Calculated properties

DD-PBE0 on HSE06 geometries run on wurtzite AlN (space group P6_3mc, hexagonal), H_i-Ca_Al associate, charge -1, spin 1/2, about Cs symmetry, nucleus: Al with 4 N at 1.85 to 1.94 Å and 1 H at 2.00 Å, 2.0 Å from the atom with the most spin, mean of 2 alike (remark: this charge is never the stable one) finished: quadrupole coupling eQVzz/h of ²⁷Al = 2.34 MHz, net spin on the atom (in its Voronoi cell) = 0.002 electrons
PBEsol on HSE06 geometries run on alpha-Al2O3, Mo_Al, charge +1, spin 1, about C1 symmetry, nucleus: Al with 6 O at 1.83 to 1.99 Å, 3.54 Å from the atom with the most spin, mean of 2 alike finished: quadrupole coupling eQVzz/h of ²⁷Al = 2.65 MHz, net spin on the atom (in its Voronoi cell) = 0.005 electrons